Calculated properties

bare m-HfO2(-111) surface, surface Hf atom (bonded to 6 O, and to O of the adsorbate; 1.3 Å below the adsorbate-free surface's top heavy atom) beside intact adsorbed AlMe2(OiPr), areal coverage of 0.76 per square nanometer / PBEsol ΔSCF on r2SCAN+rVV10 geometries (remark: its lab check passed, but had no case like this; its calibration, in a metal, may not carry over; less sure for a transition metal in a compound) / core-level Hf 4f7/2 binding energy (from the vacuum level of the adsorbate-free surface, calibrated to one measured line) 21.28 eV